Formula; System; Method; Remark; Initial-state chemical shift of the O 1s binding energy from its mean in the defect-free film [eV]; Initial-state O 1s core-level shift (CLS) from the same atom's binding energy in the pristine structure [eV]
a-Ga-Zn-O (cation ratio Ga:Zn = 1:5); "O atom (bonded to 4 Zn; 3.06 Å from the defect) at an O vacancy (charge +2; the missing O was bonded to 2 Ga and 1 Zn; nearest metals Zn at 2.3 Å, Ga at 2.9 Å, Ga at 2.9 Å, Zn at 3.0 Å and Zn at 3.2 Å)"; r²SCAN; "not checked against measurements; a learned potential made the glass; includes a lasting rearrangement of the glass; without the cell's charged background, about 0.2 eV higher per unit of positive charge; with the core hole its sign may differ"; 0.20; 0.05
a-In-Ga-O (cation ratio In:Ga = 3:1); "O atom (bonded to 4 In; 3.70 Å from the defect) at an O vacancy holding two H (charge +2; as one H on metal and a hydroxyl; the missing O was bonded to 4 In; nearest metals In at 2.2 Å, In at 2.2 Å, In at 2.2 Å, In at 2.7 Å and In at 3.8 Å)"; r²SCAN; "not checked against measurements; a learned potential made the glass; without the cell's charged background, about 0.2 eV higher per unit of positive charge; with the core hole its sign may differ"; 0.07; 0.05
amorphous In-Ga-Zn oxide (In:Ga:Zn = 3:1:1); "O atom (bonded to 3 In and 1 Zn; 2.74 Å from the defect) at an O vacancy (charge 0; the missing O was bonded to 2 In, 1 Ga and 1 Zn; nearest metals Ga at 1.4 Å, In at 2.0 Å, In at 2.2 Å, Zn at 2.6 Å and Ga at 3.2 Å)"; r²SCAN; "not checked against measurements; a learned potential made the glass; it may ionize in a larger cell; with the core hole its sign may differ"; 0.62; 0.10
a-Ga-Zn-O (cation ratio Ga:Zn = 1:2); "O atom (neighbours Zn at 1.97 Å (which has 4 O), Zn at 1.97 Å (4 O), Zn at 1.98 Å (4 O), Zn at 2.25 Å (4 O); 2.31 Å from the defect) at an O vacancy (charge 0; the missing O was bonded to 4 Zn; nearest metals Zn at 1.7 Å, Zn at 1.8 Å, Zn at 2.0 Å, Zn at 3.1 Å and Zn at 3.3 Å)"; r²SCAN; "not checked against measurements; a learned potential made the glass; with the core hole its sign may differ"; -0.24; 0.54
glassy Ga2O3; "O atom (bonded to 3 Ga; 3.95 Å from the defect) (the higher in shift of 2 such) at interstitial H (charge +1; as a hydroxyl; nearest metals Ga at 2.4 Å, Ga at 2.5 Å, Ga at 2.7 Å, Ga at 3.0 Å and Ga at 3.5 Å)"; r²SCAN; "not checked against measurements; a learned potential made the glass; includes a lasting rearrangement of the glass; without the cell's charged background, about 0.2 eV higher per unit of positive charge; with the core hole its sign may differ"; -0.28; 0.25
amorphous InGaZnO_x (In/Ga/Zn molar ratio 1/1/2); "O atom (bonded to 1 Ga and 2 Zn; 3.97 Å from the defect) at interstitial H (charge -1; as a hydroxyl; nearest metals Zn at 2.4 Å, Zn at 2.5 Å, Zn at 2.5 Å, Ga at 2.5 Å and Zn at 2.9 Å)"; r²SCAN; "not checked against measurements; a learned potential made the glass; it may ionize in a larger cell; metals trap two of the electrons, and in HSE06 such forms are almost never as stable as charge +1; without the cell's charged background, about 0.2 eV higher per unit of positive charge; with the core hole its sign may differ"; -0.54; 0.18
amorphous InGaZnO_x (In/Ga/Zn molar ratio 10/1/1); "O atom (bonded to 4 In; 3.62 Å from the defect) at interstitial H (charge -1; as a hydroxyl; nearest metals Ga at 2.7 Å, Zn at 2.7 Å, In at 2.8 Å, In at 3.0 Å and In at 3.2 Å)"; r²SCAN; "not checked against measurements; a learned potential made the glass; it may ionize in a larger cell; metals trap two of the electrons, and in HSE06 such forms are almost never as stable as charge +1; includes a lasting rearrangement of the glass; without the cell's charged background, about 0.2 eV higher per unit of positive charge; with the core hole its sign may differ"; 0.20; 0.45
a-In-Zn-O (cation ratio In:Zn = 1:3); "O atom (bonded to 1 In and 3 Zn; 3.40 Å from the defect) at an O vacancy with one H 3.0 Å away (charge -1; as H on metal; the missing O was bonded to 1 In and 3 Zn; the metals nearest to the vacant site are Zn at 1.4 Å, Zn at 1.5 Å, In at 2.1 Å, Zn at 2.5 Å and Zn at 3.2 Å)"; r²SCAN; "not checked against measurements; a learned potential made the glass; it may ionize in a larger cell; metals trap two of the electrons, and in HSE06 such forms are almost never as stable as charge +1; without the cell's charged background, about 0.2 eV higher per unit of positive charge; with the core hole its sign may differ"; -0.06; -0.02